DFT results

Sn3ZnO4 [Amm2], sheet, 3 layers | r2SCAN+D3(BJ) (remark: doubtful) | ionization potential: 3.98 eV
silicon monophosphide [R-3m, No. 166], 2D slab, 1 layer | rVV10 | ionization potential: 6.03 eV